Calculated properties

r2SCAN shifted to the HSE06 gap with spin–orbit coupling gives BePo [P6_3mc, #186] a refractive index at long wavelengths of 2.88, an electronic permittivity of 8.32, a refractive index at 589 nm of 3.23, a birefringence at long wavelengths of 0.051, a birefringence at 589 nm of 0.137 and an onset of direct absorption at 1 per μm of 1.91 eV.